With r²SCAN on HSE06 geometries, we obtain for a pair made of an arsenic dopant on a nitrogen site and a fluorine dopant on a nitrogen site in wurtzite gallium nitride [P63mc, no. 186] (charge +1, spin 1/2, about C1 symmetry, nucleus: Ga with 3 N at 1.92 to 1.94 Å, 2.9 Å from the atom with the most spin) (remark: this charge is never the stable one) a ⁶⁹Ga quadrupolar coupling constant C_Q of 61.3 MHz and a N↑ − N↓ in the atom's Voronoi cell of 0.148 electrons.